According to PBE0, triclinic ordered Hf0.25Zr0.25Ti0.5O2 in P-1, #2 (remark: doubtful: it includes the strain energy of another functional's geometry) has an enthalpy of mixing ΔH_mix from the C2/m end members HfTi3O8 and HfZr3O8 of 9.122 meV/atom.

According to SevenNet-l3i5+D3(BJ) (machine-learned potential), triclinic ordered Hf0.25Zr0.5Ti0.25O2 in P-1, #2 has an enthalpy of mixing ΔH_mix from the C2/m end members HfTi3O8 and HfZr3O8 of 12.60 meV/atom.